Computed values

At the r²SCAN+U+rVV10 level, FeTe2O5Br [P21/c] shows a hole effective mass along the c axis of 0.83 m0.